PBEsol run on m-hafnium dioxide (remark: doubtful) finished: direction-averaged hole mass mh (harmonic mean) = 2.551 m_e